Formula  Symmetry  Case  Functional  Remark  Result
Si1 Ta1 Ti1  P4/mbm  -  DFT (PBEsol)  -  volume per atom 15.4 Å3/atom
Cs1 Li1 O4 Se1(110) surface  F-43m  11.5 Å slab  r2SCAN meta-GGA  -  IP 6.63 eV
Al4 N3 P1(11-20) surface  P3m1  4.9 Å slab  PET-MAD-S 1.6 (machine-learned potential)  -  surface formation energy 1.43 J/m^2
Ag2 B1 In1 Se4  I-4  bismuth at the selenium position (Bi_Se), sublattice concentration 1/16  r2SCAN meta-GGA  doubtful: differences from other cells or methods may come from unequal k-meshes, smearings or other settings  maximum atom-resolved spin moment 0.163 μ_B
Co1 Mo2 Ni1 Si2  R3m  -  DFT-LDA  -  electronic density of states near the Fermi level (within about 0.4 eV) 1.071 states/eV per atom
Bi1 Mg1 Pt6  P4/mmm  silver at the platinum position (Ag_Pt) (next to 4 Mg and 8 Pt), sublattice concentration 1/24  r2SCAN meta-GGA  -  substitutional energy 0.58 eV
Pd1 Pt1 S1 Te3  P3m1  ultrathin sheet, 1 layer thick  HSE06+D3(BJ)  doubtful: the average over energy may be far from the value at the Fermi level itself, and can even change the other way  electronic density of states near the Fermi level (within about 0.2 eV) 0.457 states/eV per atom
AuCu3-type YTl3  Pm-3m  (111) surface, 10.8 Å film  DFT-LDA  -  workfunction 4.08 eV
Al1 Mn2 Rh4 Si1  P4/mmm  -  DFT (PBEsol)  -  electronic density of states near the Fermi level (within about 0.4 eV) 0.361 states/eV per atom; spin polarisation near the Fermi level 49.65 %; maximum atom-resolved spin moment 3.584 μ_B; magneto-crystalline anisotropy energy per atom (positive values indicate an easy axis) 0.008 meV per atom; MAE density (easy axis if positive) 0.102 MJ/m³; orbital moment of the most magnetic element 0.021 μ_B
Ag1 Ir1 Sc2(110) surface  Fm-3m  6.9 Å slab  HSE12s+SOC  -  calculated energy band gap 0.00 eV
Li2Sr2AsP  Pmc21  -  evGW@r2SCAN  -  calculated energy band gap 2.17 eV
ordered AlTa0.5Nb0.5O4  Cm  -  HSE06 hybrid DFT  -  lattice constant a 12.12 Å; lattice constant b 3.771 Å; lattice parameter c 6.447 Å
In4 Mg7 Sn1  P-3m1  neutral magnesium monovacancy (V_Mg) (site 4 of 4), simulation box of 48 atoms  HSE06 hybrid DFT  -  electronic density of states near the Fermi level (within about 0.4 eV) 0.321 states/eV per atom
perovskite SrHfS3  -  lead at the strontium position (Pb_Sr), sublattice concentration 1/8  MACE-MPA-0 (machine-learned potential)  -  substitutional energy 3.65 eV
In1 O4 Ta1(001) surface  C2/m  6.6 Å slab  N12  doubtful: it includes the strain energy of another functional's geometry  surface formation energy 1.09 J/m^2
Sc2Pd5Au5  C2/m  neutral Pd vacancy (next to 5 Au, 4 Pd and 3 Sc), 36-atom cell, from the pure elements  HSE06 hybrid DFT  doubtful: it includes the strain energy of another functional's geometry  E_form 1.72 eV
Mn5 Rb1 S8  C2/m  -  r2SCAN meta-GGA  -  net spin moment 1.15 μ_B/atom
SrBi2O4  C2/m  -  r2SCAN meta-GGA  -  calculated width of the largest electronic gap close to E_F 3.281 eV; calculated energy of the lowest unoccupied state relative to the highest occupied state 3.281 eV
Au1 Se3 Sr1 Y1  -  (010) slab, roughly 8 angstroms thick, using the ordered phase's crystallographic axes, outermost selenium atoms replaced by sulfur  rev-vdW-DF2  -  IP 5.72 eV
Cd1 Hg2 Te3(010) surface  Cc  20.7 Å slab  HISS  doubtful: it includes the strain energy of another functional's geometry  surface formation energy 0.23 J/m^2
S3 Ti1 V1  P2_1/m  selenium at the sulfur position (Se_S) (4-fold site), sublattice concentration 1/18  r2SCAN meta-GGA  -  substitutional energy 0.59 eV
Ag1 Ba2 Sr1(100) surface  Pnma  12.7 Å slab  DFT (PBEsol)  -  calculated energy band gap 0.00 eV
ordered GaTe0.25Se0.5S0.25  Pm  -  rev-vdW-DF2  -  electron effective mass m* 0.14 m_0
Li1 O9 Ru2 Sr3  P-3  calcium at the strontium position (Ca_Sr) (site 1 of 2), sublattice concentration 1/9  r2SCAN+SOC  doubtful: it includes the strain energy of another functional's geometry  substitutional energy 0.49 eV